Calculations on HoVB4 (space group Pbam, No. 55) with PBEsol yield a plasma frequency of 1.8 eV, an rms Fermi velocity √⟨v_F²⟩ of 0.27 ×10⁶ m/s, a total DOS at the Fermi level (both spins) of 0.16 per eV per atom, a λ of 0.14, a transport e-ph coupling strength (λtr) of 0.15 and a phonon energy ħω where cumulative λtr(ω) reaches λtr/2 of 44 meV.